Simulation summary

With HSE, we obtain for a Sb atom occupying an Al lattice site (next to 3 C) in Al8C3N4 (R-3m) (site fraction 1/24) a substitution energy of 3.92 eV.

Calculations on a Tl atom occupying an In lattice site in MgIn2Bi (P4/mmm) (site fraction 1/16) with MACE-MPA-0 (machine-learned potential) yield a substitution energy of 0.04 eV.

With r²SCAN, we obtain for Ni at a substitutional site in C (carbon) (Fd-3m) (site fraction 1/54) a substitution energy of 7.58 eV.

Calculations on a Zn atom occupying an Al lattice site (site 2 of 2) in ordered Ga0.4Al0.6N (Imm2) (site fraction 1/15) with BEEF-vdW (remark: doubtful: it includes the strain energy of another functional's geometry) yield a substitution energy of 4.50 eV.

With PET-OMat-S (machine-learned potential), we obtain for a Mn atom occupying a Mg lattice site in MgLaPt2Al2 (P-3m1) (site fraction 1/6) a substitution energy of 0.44 eV.

With r²SCAN+SOC, we obtain for a Ga atom occupying a Zn lattice site in Sr4Zn (Pm-3m) (site fraction 1/8) a substitution energy of -0.51 eV.

Calculations on a Ta atom occupying an Al lattice site (site 2 of 2) in D022 niobium trialuminide (I4/mmm) (site fraction 1/27) with HSE (remark: doubtful: it includes the strain energy of another functional's geometry) yield a substitution energy of 2.11 eV.

With r²SCAN, we obtain for a Cs atom occupying a K lattice site in KAuBr6 (P-1) (site fraction 1/4) a substitution energy of -0.26 eV.

Calculations on an In atom occupying a Sn lattice site (11-fold site) in LaRhSn5 (P4/mmm) (site fraction 1/20) with HSE (remark: doubtful: it includes the strain energy of another functional's geometry) yield a substitution energy of -0.36 eV.

Calculations on a Na atom occupying a Ca lattice site in Ca2Al2O5 (dicalcium aluminate) (Ima2) (site fraction 1/8) with PBEsol+D3(BJ) (remark: doubtful: it includes the strain energy of another functional's geometry) yield a substitution energy of 4.51 eV.

With r²SCAN+rVV10, we obtain for a Sc atom occupying a Mg lattice site in wolframite-type magnesium tungsten oxide (P2/c) (site fraction 1/4) a substitution energy of -1.05 eV.

With PET-OMat-S (machine-learned potential), we obtain for an Al atom occupying a Pd lattice site (site 3 of 3) in vysotskite (palladium(II) sulfide) (P4_2/m) (site fraction 1/16) a substitution energy of -1.05 eV.

With PET-MAD-S 1.6 (machine-learned potential), we obtain for S substituting for N (next to 3 Mo and 3 V) in TiVMo2N4 (P-6m2) (1 in 16) a substitution energy of 1.53 eV.

Calculations on a Sn atom occupying a Mg lattice site (site 1 of 2) in Mg3WPt12 (P4/mmm) (site fraction 1/6) with GGA-PBEsol (remark: doubtful) yield a substitution energy of 0.42 eV.

With r²SCAN+SOC, we obtain for an In atom occupying a Zn lattice site in LaAu2Zn2 (I4/mmm) (site fraction 1/10) a substitution energy of -0.09 eV.

Calculations on a Lu atom occupying a Sc lattice site (5-fold site) in Sc5Te3 (P-31m) (site fraction 1/30) with HSE yield a substitution energy of 0.07 eV.

Calculations on an In atom occupying a Sn lattice site in PtAu2Sn3 (R-3c) (site fraction 1/12) with HSE yield a substitution energy of -0.20 eV.

Calculations on Cs substituting for Rb in Rb2VCl4Br2 (I4/mmm) (1 in 8) with r²SCAN (remark: doubtful: the cells may be in different spin or electronic states, so their differences needn't come from the stated change) yield a substitution energy of -0.70 eV.

With rev-vdW-DF2, we obtain for a Sb atom occupying a Se lattice site (next to 3 Mo) in WMoS2Se2 (P3m1) (site fraction 1/8) a substitution energy of 1.93 eV.

With vdW-DF-C09, we obtain for a Bi atom occupying an As lattice site in GaAs (gallium(III) arsenide) (P4_2/mnm) (site fraction 1/16) (remark: doubtful: it includes the strain energy of another functional's geometry) a substitution energy of 1.07 eV.

With GGA-PBEsol, we obtain for a Hf atom occupying a Ta lattice site in TaW7 (Pm-3) (site fraction 1/8) a substitution energy of 0.70 eV.

Calculations on a N atom occupying an O lattice site (site 2 of 3) in BaO6Cl2 (Fdd2) (site fraction 1/24) with GGA-PBEsol yield a substitution energy of 4.38 eV.

Calculations on a N atom occupying a S lattice site (site 1 of 4) in Bi5SbS4Te5 (P3m1) (site fraction 1/12) with PET-OMat-S+D3(BJ) (machine-learned potential) yield a substitution energy of 2.60 eV.

With GGA-PBEsol, we obtain for an As atom occupying an Au lattice site (4-fold site) in Ni3Au3Te8 (R-3m) (site fraction 1/6) a substitution energy of 0.60 eV.